Simulation summary

We ran DFT (PBEsol) on LiAgNb₂O₆ [R3] (remark: doubtful: it includes the strain energy of another functional's geometry) and found that its energy of mixing from AgNbO3 and LiNbO3 in the R-3 structure is 15.41 meV/atom.